Simulation summary

We ran hybrid DFT (HSE06) on a neutral O interstitial in HfZr2N (Immm) (36-atom cell) and found that its mean density of states in a window of roughly ±0.4 eV centred on EF is 0.375 states/eV per atom.
When a neutral vacancy on the Al sublattice in CrAlSe3 (Cmc21, #36) (30-atom supercell) is calculated with r²SCAN+rVV10 (remark: doubtful), the mean outward NN displacement Δr around the defect is -0.127 Å and the max. displacement of host atoms is 0.287 Å.
When the (100) surface plane of Li2InSbSe4 (I-4m2, #119) (t_film = 8.4 Å) is calculated with DFT (PBEsol), the E_surf is 0.30 J m-2.
We ran hybrid DFT (HSE06) on the (010) surface of Ta2NiGe (P21/m) (7.2 Å film) (remark: doubtful: it includes the strain energy of another functional's geometry) and found that its E_surf is 2.70 J m-2.
When a neutral vacancy on the Zn sublattice (site 1 of 2) in MgHgZn2Te4 (P3m1, #156) (32-atom supercell, elemental reference states) is calculated with DFT (r2SCAN) (remark: doubtful), the defect formation energy is 2.37 eV.
We ran DFT (r2SCAN) on the (110) surface plane of LiBi3O4At2 (Amm2, #38) (t_film = 7.9 Å) and found that its conduction band minimum below the vacuum level is 3.15 eV.
We ran DFT (PBEsol) on a (100) film of RuIr2Co (~8 Å slab cut parallel to the {110} planes of the tetragonal parent structure) (remark: doubtful) and found that its mean density of states in a window of roughly ±0.2 eV centred on EF is 1.567 states/eV per atom, its spin polarisation in the vicinity of the Fermi level is -7.15 % and its maximum site-projected spin moment is 1.471 μ_B.
We ran HISS on a neutral Hf-on-Mn antisite defect in MgMnHfSe4 (Imma, #74) (28-atom supercell) and found that its total magnetic moment per cell is 5.381 μ_B and its maximum site-projected spin moment is 4.589 μ_B.
When NiPtBi2 (P-3m1, #164) is calculated with DFT (r2SCAN), the lattice parameter a is 4.282 Å, the lattice parameter c is 5.335 Å, the D_calc is 13.17 g/cm^3, the mean NN distance is 2.722 Å and the average distance between Ni and its 8 nearest neighbours is 2.749 Å.
When the (10-10) surface of ZrTa2 (P63/mmc) (9.6 Å film) is calculated with HISS, the work function Φ is 3.87 eV.
We ran DFT (LDA) on the (001) surface of ZrPtGe (Pnma) (15.3 Å film) (remark: doubtful: it includes the strain energy of another functional's geometry) and found that its E_surf is 2.57 J m-2.
When the (11-20) surface plane of GaAlAs2 (P-3m1, #164) (t_film = 7.5 Å) is calculated with SCAN+rVV10, the work function Φ is 5.58 eV.
We ran vdW-DF-cx on the (100) surface plane of MgPt2Al (I4/mmm, #139) (t_film = 4.1 Å) (remark: doubtful) and found that its work function Φ is 3.97 eV.
When ScRhAs (P-62m) is calculated with HSE03, the theoretical band gap is 0.00 eV.
When O incorporated on the N sublattice (site 2 of 4) in Ga2Al5N7 (Imm2, #44) (14.3% O-doped) is calculated with hybrid DFT (HSE06) (remark: doubtful: the cells may differ in a second way, such as a distortion that only some of them made, so their differences needn't come from the stated change), the theoretical max. energy gap near EF is 3.283 eV and the theoretical energy of the lowest unoccupied state relative to the highest occupied state is 0.000 eV.
We ran vdW-DF2 on the (100) surface plane of dibarium trisilicate (Ba2Si3O8) (P21/c, #14) (t_film = 12.4 Å) (remark: doubtful: it includes the strain energy of another functional's geometry) and found that its E_surf is 0.76 J m-2.
We ran PET-OMat-S (machine-learned potential) on Ti2WMoC4 (R3m, #160) and found that its volume per atom is 10.3 Å³/atom.
We ran vdW-DF2 on the neutral Si self-interstitial in Sr9CaSi6 (C2/m, #12) (32-atom supercell, elemental reference states) (remark: doubtful: it includes the strain energy of another functional's geometry) and found that its defect formation energy is 1.11 eV.
We ran DFT (PBEsol) on Pu2Rh2In (P4/mbm, #127) and found that its net spin moment is 1.96 μ_B/atom.
We ran MS-PBEl on Zr2Ta4Mo2Si3Ge (C2, #5) (remark: doubtful: it includes the strain energy of another functional's geometry) and found that its energy relative to the composition-weighted average of ZrTa2MoSi2 and ZrTa2MoGe2 in their Fmm2 forms is -0.194 meV per atom.
We ran DFT (r2SCAN) on the (101) surface plane of Zr4NiGa (P4/mcc, #124) (t_film = 8.2 Å) and found that its theoretical band gap is 0.00 eV.
When a neutral Au-on-Cu antisite defect in LaAuCu4 (F-43m, #216) (24-atom supercell) is calculated with DFT (PBEsol), the mean density of states in a window of roughly ±0.4 eV centred on EF is 0.442 states/eV per atom.
When In2AlPSb2 (I-4m2, #119) is calculated with DFT (PBEsol) (remark: without LO-TO splitting), the highest phonon wavenumber at q = 0 (without LO–TO splitting) is 325 cm⁻¹.
When In incorporated on the Pd sublattice in L12 FePd3 (Pm-3m, #221) (1 of 24 replaced) is calculated with DFT (r2SCAN), the lattice parameter a is 3.875 Å, the average nearest-neighbor distance at the 12-coordinate dopant site is 2.779 Å and the lattice volume change on a per-atom basis is 1.151 %.
When the (010) surface plane of GaAlNSb (Cc, #9) (t_film = 3.7 Å) is calculated with hybrid DFT (HSE06), the mean NN distance is 2.023 Å, the film thickness t from the outermost nuclear positions is 3.361 Å and the minimum distance between any two atoms is 1.807 Å.
When the (001) surface of Sr2Pt2Al3 (C2/m) (12.9 Å film) is calculated with DFT (r2SCAN), the mean NN distance is 2.689 Å, the film thickness t from the outermost nuclear positions is 11.46 Å and the minimum distance between any two atoms is 2.484 Å.
We ran r²SCAN+SOC on Zr5Te6 (P-3m1, #164) (remark: doubtful: it includes the strain energy of another functional's geometry) and found that its formation energy is -1.03 eV atom⁻¹.
When Ru incorporated on the Ir sublattice (site 2 of 3) in MgLa2Ir4Si3 (C222, #21) (1 of 12 replaced) is calculated with DFT (PBEsol), the substitution energy is 0.37 eV.
When the (010) surface plane of Na2ZnPH (P21/m, #11) (t_film = 9.9 Å) is calculated with DFT (r2SCAN), the E_surf is 0.57 J m-2.
We ran DFT (r2SCAN) on a neutral Ca-on-Pt antisite defect in Ca2Pt3Cu (R-3m, #166) (24-atom supercell) and found that its mean density of states in a window of roughly ±0.4 eV centred on EF is 0.400 states/eV per atom.
We ran r²SCAN+D4 on the (100) surface of La2AlSi (P21/m) (17.5 Å film) and found that its E_surf is 1.22 J m-2.
When the (11-20) surface plane of LiCaGaF6 (P312, #149) (t_film = 10.2 Å) is calculated with PET-MAD-S 1.6+D3(BJ) (machine-learned potential), the E_surf is 0.89 J m-2.